Simulation summary

* Hf2PSe2 (space group R-3m): the bands' velocities (r²SCAN, with PBEsol's spin-orbit correction) plasma frequency (r2SCAN, with any SOC correction) 3.80 eV
* omega-tungsten diboride: the bands' velocities (r²SCAN, with PBEsol's spin-orbit correction) plasma frequency (r2SCAN, with any SOC correction) 5.53 eV
* Pd4SnSb3 (space group Imm2): the bands' velocities (r²SCAN, with PBEsol's spin-orbit correction) plasma frequency (r2SCAN, with any SOC correction) 5.71 eV
* Ti2TaC (space group C2/m): the bands' velocities (r²SCAN, with PBEsol's spin-orbit correction) plasma frequency (r2SCAN, with any SOC correction) 3.68 eV
* CaLuHg6 (space group P-6m2): the bands' velocities (r²SCAN, with PBEsol's spin-orbit correction) plasma frequency (r2SCAN, with any SOC correction) 5.21 eV
* TiTa2C3 (space group Immm): the bands' velocities (r²SCAN, with PBEsol's spin-orbit correction) plasma frequency (r2SCAN, with any SOC correction) 6.71 eV
* Sc6Sb5Te (space group C2/m): the bands' velocities (r²SCAN, with PBEsol's spin-orbit correction) plasma frequency (r2SCAN, with any SOC correction) 3.07 eV
* Heusler Cu2HfAl: the bands' velocities (r²SCAN, with PBEsol's spin-orbit correction) plasma frequency (r2SCAN, with any SOC correction) 5.81 eV
* La3PbN (space group Pm-3m): the bands' velocities (r²SCAN, with PBEsol's spin-orbit correction) plasma frequency (r2SCAN, with any SOC correction) 3.99 eV
* Ta2Nb2C3 (space group R-3m), spin-orbit: if heavy: the bands' velocities (r²SCAN, with PBEsol's spin-orbit correction) plasma frequency (r2SCAN, with any SOC correction) 3.59 eV
* Hf6O (space group R-3): the bands' velocities (r²SCAN, with PBEsol's spin-orbit correction) plasma frequency (r2SCAN, with any SOC correction) 2.02 eV
* Ta2C (space group P-31m): the bands' velocities (r²SCAN, with PBEsol's spin-orbit correction) plasma frequency (r2SCAN, with any SOC correction) 2.70 eV